BaNaSeF [#129]
functional: QSGW
calculated band gap: 5.27 eV

NiPt2Au9 [C2/m], +3% biaxial strain in the (001) plane
functional: HSE12
remark: doubtful: the cells may be in different spin or electronic states, so their differences needn't come from the stated change
density of states within about 0.4 eV of the Fermi level: 0.324 states/eV per atom
energy relative to the unstrained cell: 16.02 meV/atom